Calculated properties

Within r2SCAN meta-GGA, an O atom (neighbours Ga at 1.88 Å (which has 4 O), Ga at 2.02 Å (5 O), In at 2.15 Å (6 O), In at 2.40 Å (6 O); 2.6 Å from the defect) at an O vacancy (charge +2; the missing O was bonded to 2 Ga and 1 Zn; nearest metals Zn at 2.0 Å, Ga at 2.2 Å, Ga at 2.3 Å, Ga at 2.5 Å and Ga at 3.3 Å) in amorphous 2:1:1 indium-gallium-zinc oxide (remark: such values missed their lab check; a learned potential made the glass; the sign means little, as η is near 1) is found to have a quadrupole coupling C_Q of ¹⁷O of 2.66 MHz and a field-gradient asymmetry η of 0.99.

Within LAK on r2SCAN geometries, an O atom (bonded to 2 In, 1 Ga and 1 Zn; 3.68 Å from the defect) at interstitial H (charge +1; as a hydroxyl; nearest metals Zn at 2.3 Å, Ga at 2.5 Å, In at 2.6 Å, Zn at 2.8 Å and In at 2.9 Å) in low-density non-crystalline InGaZnO4 (mass density 5.53 g/cm³) (remark: such values missed their lab check; a learned potential made the glass) is found to have a quadrupole coupling C_Q of ¹⁷O of -3.06 MHz.

Within r2SCAN meta-GGA, an O atom (bonded to 1 Ga and 2 Zn; 3.05 Å from the defect) at an O vacancy holding two H (charge 0; as two H on metals; the missing O was bonded to 2 In and 2 Zn; nearest metals Zn at 1.8 Å, In at 2.2 Å, In at 2.4 Å, Zn at 3.0 Å and Ga at 3.4 Å) in amorphous In-Ga-Zn oxide (In:Ga:Zn = 1:1:2) (remark: such values missed their lab check; a learned potential made the glass) is found to have a quadrupole coupling C_Q of ¹⁷O of 3.59 MHz and a field-gradient asymmetry η of 0.52.

Within HSE06 on r2SCAN geometries, an O atom (bonded to 2 Ga and 1 Zn; to 1 In, 2 Ga and 1 Zn without the defect; 2.70 Å from the defect) at an O vacancy (charge +2; the missing O was bonded to 1 In, 1 Ga and 2 Zn; nearest metals Ga at 1.9 Å, In at 2.4 Å, Zn at 2.4 Å, Zn at 2.9 Å and Zn at 3.0 Å) in amorphous 3:1:2 indium-gallium-zinc oxide (remark: such values missed their lab check; a learned potential made the glass; includes a lasting rearrangement of the glass) is found to have a quadrupole coupling C_Q of ¹⁷O of 5.38 MHz.

An O atom (bonded to 2 Ga and 1 Zn; to 1 In, 2 Ga and 1 Zn without the defect; 2.58 Å from the defect) at an O vacancy holding one H (charge -1; as H on metal; the missing O was bonded to 2 In and 1 Ga; nearest metals Ga at 1.8 Å, In at 1.8 Å, In at 2.0 Å, Ga at 3.2 Å and Ga at 3.2 Å) in amorphous 1:3:2 indium-gallium-zinc oxide was studied in HSE06 on r2SCAN geometries (remark: such values missed their lab check; a learned potential made the glass; it may ionize in a larger cell; metals trap two of the electrons, and in HSE06 such forms are almost never as stable as charge +1), where its quadrupole coupling C_Q of ¹⁷O equals 5.94 MHz.

Within LAK on r2SCAN geometries, an O atom (bonded to 3 In and 1 Zn; 3.27 Å from the defect) at an O vacancy holding one H (charge -1; as H on metal; the missing O was bonded to 1 In, 1 Ga and 2 Zn; nearest metals In at 1.4 Å, In at 2.1 Å, In at 2.1 Å, Zn at 3.0 Å and Ga at 3.4 Å) in amorphous 4:2:3 indium-gallium-zinc oxide (remark: such values missed their lab check; a learned potential made the glass; metals trap two of the electrons, and in HSE06 such forms are almost never as stable as charge +1) is found to have a quadrupole coupling C_Q of ¹⁷O of -2.41 MHz.

Within LAK on r2SCAN geometries, an O atom (bonded to 3 Ga at 1.84 to 1.98 Å) (the 4th highest in coupling of 4 such) in indium gallium oxide (amorphous, 1 In per 5 Ga) (no defects, quench #1) (remark: such values missed their lab check; a learned potential made the glass) is found to have a quadrupole coupling C_Q of ¹⁷O of 5.08 MHz.

Within LAK on r2SCAN geometries, an O atom (bonded to 3 In and 1 Zn; 3.70 Å from the defect) at interstitial H (charge -1; as a hydroxyl; nearest metals In at 2.5 Å, In at 2.6 Å, Zn at 2.6 Å, Zn at 2.7 Å and In at 2.9 Å) in amorphous In-Ga-Zn oxide (In:Ga:Zn = 5:1:6) (remark: such values missed their lab check; a learned potential made the glass; it may ionize in a larger cell; metals trap two of the electrons, and in HSE06 such forms are almost never as stable as charge +1; includes a lasting rearrangement of the glass) is found to have a quadrupole coupling C_Q of ¹⁷O of 2.19 MHz.